Computed values

When Cd7(SH)S6Cl (P2_1/m) is calculated with HSE06+D3, the formation energy is -0.7 eV per atom.

We ran r2SCAN+rVV10 on scheelite-type calcium molybdenum oxide (I4_1/a) and found that its net magnetic moment is 0.0 μB per atom.

When strontium ferrate(VI) (Pnma) is calculated with r2SCAN meta-GGA, the largest atomic moment is 1.27 μB, the magnetisation is 0.00 T and the lead of parallel spins over the best other order is -12.6 meV per magnetic atom.

We ran the RPA on formation and cohesion (on r2SCAN's orbitals) on IrSnSb (F-43m) and found that its cohesive energy by the RPA is 4.70 eV per atom.

When Mg7Cd8SnSi16P32 (P2) is calculated with r2SCAN meta-GGA, the electron mass in the lightest direction is 0.31 mₑ, the electron mass in the heaviest direction is 0.61 mₑ, the electrons' distance to the next band at their edge is 0.43 eV, the electrons' least distance to the next band, among the states near their edge is 0.21 eV, the distance from the electrons' edge to the other spin's is 0.00 eV and the hole mass in the lightest direction is 0.39 mₑ.

We ran r2SCAN+rVV10 on hafnium tungstate (P-31c) and found that its formation energy is -2.7 eV per atom.

We ran r2SCAN meta-GGA on BaCo2Si2 (I4/mmm) and found that its spin polarisation of the current, negative for the minority spin is 0.00 %, its lowest plasma frequency of any direction is 2.70 eV, its highest plasma frequency of any direction is 3.58 eV, its resistivity times mean free path is 26.2 10⁻¹⁶ Ω m², its resistivity times mean free path, along the best axis is 20.4 10⁻¹⁶ Ω m² and its resistivity times mean free path, along the worst axis is 30.4 10⁻¹⁶ Ω m².

When LaCu16Zn7AlGe7S32 (Cm) is calculated with B3LYP, the density is 4.06 g/cm³ and the energy above competing phases is 35 meV/atom.

We ran r2SCAN meta-GGA on KBaFe3Co3 (Amm2) and found that its mean surface energy of the equilibrium shape is 0.49 J/m², its share of the equilibrium shape on its main form of face is 52 %, its flatness of the equilibrium shape is 1.05, its elongation of the equilibrium shape is 2.27, its sphericity of the equilibrium shape is 0.84 and its formation energy of a 5 nm particle is 0.676 eV per atom.

We ran r2SCAN, from the Fermi surface on orthorhombic iridium monosilicide and found that its mean plasma frequency is 3.83 eV.

When the (010) surface of MoZn3In8Sn4Sb15Se (Cm) is calculated with r2SCAN+rVV10 (remark: perhaps lowered by a distortion), the surface energy is 0.5 J/m².

We ran r2SCAN+rVV10 on Pt2Sb3Te (P2_1) and found that its shear modulus is 56 GPa and its Young's modulus is 145 GPa.

When Mg2Ti6C7 (Fm-3m) is calculated with r2SCAN meta-GGA, the bulk modulus is 194 GPa.

When CaBePH (P4/nmm) is calculated with HSE06 hybrid DFT, the volume is 14 Å³ per atom.

When GeSi4C5 (P21) is calculated with r2SCAN+rVV10, the formation energy is -0.2 eV per atom.

When Cs2MoTeF12 (P1) is calculated with G0W0 with spin-orbit coupling, the theoretical band gap is 5.4 eV.

We ran r2SCAN+rVV10 on tungsten sulfide selenide (Pnnm) and found that its net magnetic moment is 0.0 μB per atom.

We ran r2SCAN meta-GGA on a neutral vacancy on the nitrogen sublattice in Hf29RuN40 (C2/m) (N-rich chemical potentials) and found that its formation energy is 1.8 eV.

When the (110) surface of SrY2PO2N3 (Fmm2) is calculated with r2SCAN meta-GGA, the surface energy is 1.7 J/m².

When cubic calcium metatantalate is calculated with r2SCANh, the formation energy is -3.2 eV per atom.

We ran r2SCAN, without spin-orbit coupling, over all directions on ordered Mg0.5Zn0.5O (P4/mmm) and found that its mean electron effective mass is 0.27 electron masses.

We ran r2SCAN+rVV10 on TlIn2F7 (Immm) and found that its formation energy is -2.7 eV per atom.

We ran r2SCAN meta-GGA on Hf2N2Te (C2/c) and found that its volume is 19 Å³ per atom.

When Sc5Pd4Pt5ZnSn4 (P3m1) is calculated with r2SCAN meta-GGA, the theoretical band gap is 0.0 eV.